Q: What does DFT (LDA) give for CdMg₂O₈Zn₅ (Pm) (remark: doubtful: it includes the strain energy of another functional's geometry)?
A: The E_form is -1.91 eV/atom.

Q: What does optPBE-vdW give for a (10-10) film of La3Bi2Se (about 12 Å thick (on the ordered crystal's own axes), with Sb for the outermost Bi)?
A: The workfunction is 3.47 eV.

Task: estimate the EAM (force field) result for the AuPd₂ (001) surface (C2/c) (slab thickness = 6.9 Å).
Answer: surface formation energy 1.30 J m-2

Task: estimate the HSEsol result for a neutral N interstitial in Y2RhGa6 (P-3) (27-atom cell).
Answer: DOS within ~0.4 eV of EF 0.336 states/eV per atom

Q: What does DFT-r2SCAN give for GeNi₄S₈Sn (F4̄3m)?
A: The E_form is -0.34 eV/atom.

Q: What does r2SCAN0 give for a substitutional scandium impurity at the barium site (Sc_Ba) in tetragonal barium peroxide (doped with 12.5% scandium)?
A: The theoretical largest spacing between adjacent energy levels near the Fermi level is 4.162 eV, the theoretical HOMO-LUMO energy gap ΔEHL is 4.162 eV, the total spin magnetic moment of the cell is 1 μ_B and the largest atomic spin magnetic moment is 0.747 μ_B.

Q: What does DFT-HSE06 give for the BiIn₂Sr (100) surface (Pmmn) (slab thickness = 4.9 Å) (remark: doubtful: it includes the strain energy of another functional's geometry)?
A: The surface formation energy is 0.36 J m-2.

Q: What does DFT-PBEsol give for Co₃Cu₆Ni₂Ru₃ (Amm2)?
A: The average distance between Ru and its 12 nearest neighbours is 2.529 Å.